Computed values

## Na5Ca2LaN2 (P-3m1), spin-orbit: if heavy
DFT-r2SCAN results
r2SCAN square-wire resistivity ρ (w = 8 nm, T = 300 K, any SOC correction included): 15.5 μΩ·cm